formula & case & functional & remark & In 3d chemical shift in binding energy, referenced to the average of all In sites in the defect-free film [eV] \\
\hline
amorphous InGaZnO4 & In atom (with a share of the trapped electrons; neighbours O at 2.09, 2.18, 2.28 and 2.44 Å; nearest metal Zn at 2.54 Å; 4.86 Å from the defect) at an O vacancy holding one H (charge -1; as H on metal; the missing O was bonded to 1 Ga and 3 Zn; nearest metals Zn at 1.8 Å, Zn at 1.9 Å, Zn at 2.0 Å, Ga at 3.0 Å and In at 3.3 Å) & HSE06 ΔSCF on r²SCAN geometries & not checked against measurements; a learned potential made the glass; it may ionize in a larger cell; metals trap two of the electrons, and in HSE06 such forms are almost never as stable as charge +1; without the cell's charged background, about 0.2 eV higher per unit of positive charge & -0.90 \\